First-principles data

According to r²SCAN, Na2NdP5O15 (Cc) has an ε_∞ (r2SCAN) of 2.55.

At the r²SCAN level, polar Dion–Jacobson phase CsNdNb2O7 shows an ε_∞ (r2SCAN) of 4.19.

At the r²SCAN level, ordered MgGe0.5Si0.5P2 (I-4) shows an ε_∞ (r2SCAN) of 8.08.

According to r²SCAN, Ruddlesden-Popper Ca3Ti2O7 has an ε_∞ (r2SCAN) of 4.88.

At the r²SCAN level, CsGaS3 (P21/c) shows an ε_∞ (r2SCAN) of 3.70.

According to r²SCAN, stannite CuZn2InS4 has an ε_∞ (r2SCAN) of 6.56.

According to r²SCAN, 2H-WS2 has an ε_∞ (r2SCAN) of 10.66. In experiments on WS2 (3R, R3m), the electronic permittivity is 19 (in the basal plane, 298 K, derived from reflectance at 0.83 um).

According to r²SCAN, AgAlSiTe4 (I-4) has an ε_∞ (r2SCAN) of 8.42.

At the r²SCAN level, CdAlAsSe (Pmm2) shows an ε_∞ (r2SCAN) of 7.61.

At the r²SCAN level, α-GeTe (R3m) shows an ε_∞ (r2SCAN) of 38.92. When GeTe (R3m) is measured, the electronic permittivity is 36 (295 K).

According to r²SCAN, cubic BaF2 (Fm-3m) has an ε_∞ (r2SCAN) of 2.27. When BaF2 (Fm-3m) is measured, the electronic permittivity is 2.09.

At the r²SCAN level, warwickite-type MgScO(BO3) shows an ε_∞ (r2SCAN) of 3.28.